Calculated properties

We ran DFT (PBEsol) on P replacing Si at the Σ = 3 (112)[1-10] symmetrical tilt grain boundary in C1 (fluorite) CoSi2 (solute coverage of 0.96 nm⁻²) (remark: not checked against measurements; the solute's site lies off the boundary plane) and found that its E_seg (best site, relative to the matching site in bulk CoSi2, negative if bound) is -0.05 eV.